The neutral Va_Cl defect in CsLiTeCl₆ (space group No. 149) (27-atom supercell) was studied in GGA-PBEsol, where its net magnetic moment of the simulation cell (spin only) equals 1 Bohr magnetons and its largest atomic spin magnetic moment equals 0.355 Bohr magnetons.
Within r2SCAN0, the Pb_In defect (site 1 of 4) in In₄Ga₄Se₇Te (space group No. 6) (1 in every 8 substituted) (remark: doubtful) is found to have a net magnetic moment of the simulation cell (spin only) of 0.500 Bohr magnetons and a largest atomic spin magnetic moment of 0.087 Bohr magnetons.
The Si_B defect in Li₂B₂S₅ (space group No. 63) (1 in every 8 substituted) was studied in PBEsol+D3(BJ), where its net magnetic moment of the simulation cell (spin only) equals 1 Bohr magnetons and its largest atomic spin magnetic moment equals 0.302 Bohr magnetons.
A neutral N vacancy (site 4 of 6) in ScAl2N3 (space group P3m1) (48-atom cell) was studied in r2SCAN meta-GGA (remark: doubtful: the moment doesn't fit the electron count, so bands are partly filled on this k-mesh), where its net magnetic moment of the simulation cell (spin only) equals 0.628 Bohr magnetons and its largest atomic spin magnetic moment equals 0.127 Bohr magnetons.
The Te_I defect in TlBr₂I (space group No. 194) (1 in every 8 substituted) was studied in HSE06+SOC, where its net magnetic moment of the simulation cell (spin only) equals 1.021 Bohr magnetons, its largest atomic spin magnetic moment equals 0.597 Bohr magnetons and its magnitude of the largest atomic orbital magnetic moment equals 0.549 Bohr magnetons.
The Mo_Ru defect in intermetallic RuCuAl (space group No. 216) (with 25% molybdenum) was studied in r2SCAN+SOC, where its net magnetic moment of the simulation cell (spin only) equals 1.993 Bohr magnetons, its largest atomic spin magnetic moment equals 0.787 Bohr magnetons and its magnitude of the largest atomic orbital magnetic moment equals 0.057 Bohr magnetons.
Within GGA-PBEsol, Pb substituting for Sb in Nb3Sb2Te5 (space group I-43m) (1 in 8) (remark: doubtful: the moment doesn't fit the electron count, so bands are partly filled on this k-mesh) is found to have a net magnetic moment of the simulation cell (spin only) of 0.726 Bohr magnetons and a largest atomic spin magnetic moment of 0.103 Bohr magnetons.
Within r2SCAN meta-GGA, Mg substituting for Sc (site 2 of 2) in YSc2GaN4 (space group Pm) (1 in 8) (remark: doubtful: the moment doesn't fit the electron count, so bands are partly filled on this k-mesh) is found to have a net magnetic moment of the simulation cell (spin only) of 0.523 Bohr magnetons and a largest atomic spin magnetic moment of 0.099 Bohr magnetons.
Within r2SCAN+D3(BJ), the Pb_In defect in InGa₇Se₆S₂ (space group No. 156) (1 in every 4 substituted) (remark: doubtful: the moment doesn't fit the electron count, so bands are partly filled on this k-mesh) is found to have a net magnetic moment of the simulation cell (spin only) of 0.778 Bohr magnetons and a largest atomic spin magnetic moment of 0.160 Bohr magnetons.
Within r2SCAN meta-GGA, the N_O defect (2-fold site) in alpha-UH₂O₄ (1 in every 24 substituted) is found to have a net magnetic moment of the simulation cell (spin only) of 1 Bohr magnetons and a largest atomic spin magnetic moment of 0.408 Bohr magnetons.
The Ba_La defect in strontium lanthanum oxide SrLa₂O₄ (space group No. 63) (with 12.5% barium) was studied in r2SCAN meta-GGA, where its net magnetic moment of the simulation cell (spin only) equals 1 Bohr magnetons.
Within r2SCAN+rVV10, the Fe_Ge defect (5-fold site) in tetragonal Ru₂Ge₃ (1 in every 24 substituted) (remark: doubtful: the moment doesn't fit the electron count, so bands are partly filled on this k-mesh) is found to have a net magnetic moment of the simulation cell (spin only) of 4.444 Bohr magnetons and a largest atomic spin magnetic moment of 3.514 Bohr magnetons.
The Ba_K defect (site 3 of 3) in K₂SO₃ (space group No. 164) (1 in every 12 substituted) was studied in GGA-PBEsol, where its net magnetic moment of the simulation cell (spin only) equals 1 Bohr magnetons and its largest atomic spin magnetic moment equals 0.141 Bohr magnetons.
The Bi_S defect in Na₂HSI (space group No. 2) (1 in every 6 substituted) was studied in vdW-DF2 (remark: doubtful), where its net magnetic moment of the simulation cell (spin only) equals 0.112 Bohr magnetons and its largest atomic spin magnetic moment equals 0.043 Bohr magnetons.
Within DSH, the neutral Va_Sn defect in SnGe₃Si₂N₈ (space group No. 166) (56-atom supercell) is found to have a net magnetic moment of the simulation cell (spin only) of 4 Bohr magnetons and a largest atomic spin magnetic moment of 0.487 Bohr magnetons.
The Au_Ni defect in intermetallic Fe₄NiAl₅ (space group No. 123) (1 in every 4 substituted) was studied in GGA-PBEsol (remark: doubtful), where its net magnetic moment of the simulation cell (spin only) equals 8.783 Bohr magnetons.
Within r2SCAN+rVV10, the neutral Va_P defect in Fr₂AsP₂ (space group No. 69) (30-atom supercell) is found to have a net magnetic moment of the simulation cell (spin only) of 1 Bohr magnetons and a largest atomic spin magnetic moment of 0.229 Bohr magnetons.
The Co_In defect in beta-InSe (space group No. 194) (1 in every 16 substituted) was studied in rVV10, where its net magnetic moment of the simulation cell (spin only) equals 2 Bohr magnetons and its largest atomic spin magnetic moment equals 1.839 Bohr magnetons.
Within rVV10, a neutral Ga-on-Se antisite (site 6 of 7) in Ga7AlSe7S (space group P3m1) (48-atom cell) (remark: doubtful: the moment doesn't fit the electron count, so bands are partly filled on this k-mesh) is found to have a net magnetic moment of the simulation cell (spin only) of 0.625 Bohr magnetons and a largest atomic spin magnetic moment of 0.085 Bohr magnetons.
Within r2SCAN meta-GGA, the In_Ta defect in B-Ta₂O₅ (1 in every 8 substituted) is found to have a net magnetic moment of the simulation cell (spin only) of 2 Bohr magnetons and a largest atomic spin magnetic moment of 0.754 Bohr magnetons.
Within DFT-LDA, the Pt_Cu defect in orthorhombic CuGeO₃ (space group No. 51) (1 in every 6 substituted) (remark: not the ground state; doubtful: the moment doesn't fit the electron count, so bands are partly filled on this k-mesh) is found to have a net magnetic moment of the simulation cell (spin only) of 0.863 Bohr magnetons and a largest atomic spin magnetic moment of 0.493 Bohr magnetons.
The Ru_Al defect (site 1 of 7) in Al₇P₅Sb₂ (space group No. 8) (1 in every 21 substituted) was studied in r2SCAN meta-GGA (remark: doubtful: the moment doesn't fit the electron count, so bands are partly filled on this k-mesh), where its net magnetic moment of the simulation cell (spin only) equals 1.653 Bohr magnetons and its largest atomic spin magnetic moment equals 0.810 Bohr magnetons.
A neutral C vacancy (site 1 of 2) in C3N (space group Cmmm) (32-atom cell) was studied in rev-vdW-DF2 (remark: doubtful: the moment doesn't fit the electron count, so bands are partly filled on this k-mesh), where its net magnetic moment of the simulation cell (spin only) equals 1.548 Bohr magnetons and its largest atomic spin magnetic moment equals 0.390 Bohr magnetons.
Within DFT-LDA, the Sb_Si defect in MgCu₂SiSe₄ (space group No. 31) (1 in every 4 substituted) (remark: doubtful) is found to have a net magnetic moment of the simulation cell (spin only) of 0.005 Bohr magnetons and a largest atomic spin magnetic moment of 0.001 Bohr magnetons.
The Na_Mg defect in magnesium scandium manganese oxide MgSc₂MnO₆ (space group No. 148) (1 in every 4 substituted) was studied in r2SCAN meta-GGA, where its net magnetic moment of the simulation cell (spin only) equals 11 Bohr magnetons and its largest atomic spin magnetic moment equals 2.615 Bohr magnetons.
Bi substituting for Sb in La3Mn2Sb3O14 (space group R-3m) (1 in 6) was studied in GGA-PBEsol, where its net magnetic moment of the simulation cell (spin only) equals 18 Bohr magnetons.
Within r2SCAN+rVV10, the Nb_Mg defect in antifluorite Mg₂Si (with 3.85% niobium) (remark: doubtful: the moment doesn't fit the electron count, so bands are partly filled on this k-mesh) is found to have a net magnetic moment of the simulation cell (spin only) of 2.249 Bohr magnetons and a largest atomic spin magnetic moment of 1.271 Bohr magnetons.
The Al_Zn defect in zinc titanium oxide Zn₂TiO₄ (space group No. 227) (1 in every 8 substituted) was studied in r2SCAN+D3(BJ), where its net magnetic moment of the simulation cell (spin only) equals 1 Bohr magnetons and its largest atomic spin magnetic moment equals 0.356 Bohr magnetons.
The Rh_Ti defect in TiO₂-II (space group No. 60) (1 in every 8 substituted) was studied in r2SCAN+D3(BJ)-ATM, where its net magnetic moment of the simulation cell (spin only) equals 1 Bohr magnetons and its largest atomic spin magnetic moment equals 0.536 Bohr magnetons.
A neutral Tl vacancy in Li2TlAlSe4 (space group I-4) (40-atom cell) was studied in WC, where its net magnetic moment of the simulation cell (spin only) equals 1 Bohr magnetons and its largest atomic spin magnetic moment equals 0.176 Bohr magnetons.
Within WC, the Zn_Si defect (site 1 of 8) in 24R-SiC (with 4.17% zinc) (remark: doubtful: the moment doesn't fit the electron count, so bands are partly filled on this k-mesh) is found to have a net magnetic moment of the simulation cell (spin only) of 0.914 Bohr magnetons and a largest atomic spin magnetic moment of 0.176 Bohr magnetons.
The Pt_Rh defect in manganese rhodium sulfide MnRh₂S₄ (space group No. 141) (1 in every 8 substituted) was studied in BEEF-vdW (remark: doubtful), where its net magnetic moment of the simulation cell (spin only) equals 0.242 Bohr magnetons and its largest atomic spin magnetic moment equals 4.007 Bohr magnetons.